Simulation summary

Q: What does DFT-r2SCAN give for the (0001) face of ScTiFe₃Si [P6₃mc]?
A: The surface energy is 2.2 J/m2.

Task: estimate the DFT-r2SCAN result for the (0001) face of LiMnP [R-3m].
Answer: surface energy 0.4 J/m2